Formula  Symmetry  Case  Method  Result
Li2PbIn  P4/mmm  P4/mmm order with 67% unlike pairs  PET-MAD-S 1.6 (machine-learned potential)  mean atomic volume 20.9 A^3/atom
In2Ga3AlP6  P3m1  -  SevenNet-0 (machine-learned potential)  lowest zone-centre optic mode frequency (negative when imaginary) 37.16 1/cm